DFT results

According to AM05, BaMg2P2 (space group P-3m1) (+2.4% biaxial strain in the (10-10) plane) has a strain energy per atom of 9.658 meV per atom and an average in-plane stress (tensile positive) of 2.502 GPa.